Simulation summary

[PBE+D3(BJ)] TiSn2SSe5 [P3m1, trigonal], -1.5% uniaxial deformation along [11-20]: volume per atom = 23.3 Å^3/atom
[EAM (force field)] hcp Ag: lowest zone-center optical phonon frequency (negative if imaginary) = 73.77 cm-1
[PBE] La2Y2N3F3 [Pm, monoclinic], +0.8% uniaxial deformation along [001]: a-axis lattice constant = 6.466 angstrom, length of lattice vector b = 3.726 angstrom, lattice constant c = 7.201 angstrom, calculated density = 5.318 g/cm³, mean nearest-neighbor separation = 2.334 angstrom, shortest F–neighbor distance in the first coordination shell = 2.297 angstrom
[PBE+D3(BJ)] orthorhombic MgSiN2 [Pna21], +2.4% uniaxial strain along [010]: volume per atom = 10.6 Å^3/atom
[LDA] ScB3N4 [Imm2], on the lattice of AlB3N4: electronic density of states near the Fermi level (within about 0.2 eV) = 0.128 states/eV per atom
[r2SCAN] In2AlGaP3As [Cm] (remark: without LO-TO splitting): highest phonon wavenumber at q = 0 (without LO–TO splitting) = 423 cm-1
[PBE] Na3ZrF8 [Cmcm, orthorhombic]: a-axis lattice constant = 7.538 angstrom, length of lattice vector b = 14.46 angstrom, lattice constant c = 7.119 angstrom, calculated density = 2.672 g/cm³, mean nearest-neighbor separation = 2.088 angstrom
[PBEsol] Pt2Ni5 [R-3m, rhombohedral], spins antiparallel between neighbouring (11-20) planes: volume per atom = 12.0 Å^3/atom
[PBEsol] SrZrRu6Si4 [P6/mmm], at 4 GPa: volume per atom = 15.4 Å^3/atom
[PBEsol+D3(BJ)] GaIn3N4 [P-43m, cubic] (remark: doubtful): G_Hill = 57.91 GPa, E_Hill = 154.3 GPa, elastic constant C11 = 195.5 GPa, elastic constant C12 = 132.8 GPa, elastic constant C44 = 87.26 GPa, Poisson's ratio νH in the Hill approximation = 0.333
[r2SCAN] SnSiGe2 [P3m1], +1.2% uniaxial strain along [11-20]: volume per atom = 25.2 Å^3/atom
[SevenNet-0+D3(BJ) (machine-learned potential)] Lu2GaAlO6 [Cm, monoclinic] (remark: without LO-TO splitting): highest phonon wavenumber at q = 0 (without LO–TO splitting) = 752 cm-1